compound; symmetry; system; theory; remark; bond distance r_Ti–O (bond with the largest elongation, shear strain 24.5%) [Å]; bond distance r_Ti–O (bond with the largest elongation, shear strain 28%) [Å]; bond distance r_Ti–O (bond with the largest elongation, shear strain 31.5%) [Å]; bond distance r_Ti–O (bond with the largest elongation, shear strain 33.4%) [Å]; bond distance r_Ti–O (bond with the largest elongation, shear strain 35%) [Å]; bond distance r_Ti–O (bond with the largest elongation, shear strain 36.8%) [Å]
titanium oxide TiO2; P42/mnm, no. 136; rutile-type structure, shear on (010) along [001], other stresses relaxed; DFT-r2SCAN; past the first instability in r2SCAN; 2.056; 2.081; 2.115; 2.138; 2.159; 2.188